r2SCAN+rVV10 run on Rb3OCl [No. 62] finished: cell volume per atom = 30.3 Å³ per atom
DFT (r2SCAN) run on Fe3Ni [No. 123] finished: net magnetic moment μ = 2.32 μB/atom
DFT (r2SCAN) run on CaY3Ag4 [No. 123] finished: calculated Eg = 0.00 eV
DD-r2SCANH with spin-orbit coupling run on LaAsO3 [No. 11] finished: DD-r²SCANH Eg(min. direct) − Eg(fundamental) = 0.00 eV